Calculations on the SrGaAl(11-20) surface [P-6m2, hexagonal] (10.9 Å thick layer) with PW91 yield a work function of 3.71 eV.